Computed values

At the r2SCAN level, a Pt dopant on a Ni site (Pt_Ni) in NiSi (nickel monosilicide) [Pnma, no. 62] (MnP type structure, 96-site supercell) shows a greatest principal value of the double-force tensor of 8.6 eV.